Within DFT (r2SCAN), Li2AgZnF8 [Cmmm] is found to have a highest NQR line (Zn) of 3.68 MHz.
Within DFT (r2SCAN), Ba2PbZrO6 [Fm-3m] is found to have a highest NQR line (O) of 1.11 MHz.
Fr2LiEuCl6 [Fm-3m] was studied in r2SCAN+rVV10, where its highest NQR line (Cl) equals 4.50 MHz.
NaBiMgCl6 [P-31c] was studied in r2SCAN+rVV10, where its highest NQR line (Cl) equals 9.17 MHz.
Cs2KAlCl6 [Fm-3m] was studied in r2SCAN+rVV10, where its highest NQR line (Cl) equals 9.90 MHz.
A-site-ordered perovskite YCu3Mn4O12 [Im-3] was studied in r2SCAN+U, where its highest NQR line (O) equals 1.32 MHz.
zinc rhodate spinel was studied in DFT (r2SCAN), where its highest NQR line (O) equals 0.158 MHz.
Within r2SCAN+rVV10, Cs2KSmCl6 [Fm-3m] is found to have a highest NQR line (Cl) of 1.30 MHz.
Sr2YBiO6 [Fm-3m] was studied in DFT (r2SCAN), where its highest NQR line (O) equals 1.14 MHz.
Ba2ScUO6 [Fm-3m] was studied in r2SCAN+U, where its highest NQR line (O) equals 0.120 MHz.
Within DFT (r2SCAN), double perovskite LiBa2OsO6 is found to have a highest NQR line (O) of 0.564 MHz.
quadruple perovskite CaCu3Mn4O12 [Im-3] was studied in r2SCAN+U, where its highest NQR line (O) equals 1.66 MHz.